DFT results

Calculations on the recoil ejection of SiCl from the surface of hydrogen-terminated silicon (100)-(2×1) with singly capped dimer atoms and 5.1 × 10¹⁴ cm⁻² of chlorine in place of hydrogen (single trajectory, recoil energy 9.554 eV, whole SiCl group kicked along the outward surface normal, 3 Si–Si bonds to the surface, group's Si atom 1.93 Å below the topmost atom, 1.18 nm² cell, 0 K) with r2SCAN molecular dynamics yield a SiCl displacement along the outward normal at t = 9.71 fs of 0.51 angstrom, a SiCl displacement along the outward normal at t = 20.17 fs of 1.01 angstrom, a SiCl displacement along the outward normal at t = 33.78 fs of 1.55 angstrom, a SiCl displacement along the outward normal at t = 49.14 fs of 2.03 angstrom, a SiCl displacement along the outward normal at t = 68.94 fs of 2.54 angstrom and a SiCl displacement along the outward normal at t = 93.14 fs of 3.04 angstrom.